DFT results

[r2SCAN+rVV10] BaScAgS2Se (Cmcm), Mg substituting for Ag, 1 in 6: computed widest gap near the Fermi level = 1.506 eV, computed gap between filled and empty levels = 0.000 eV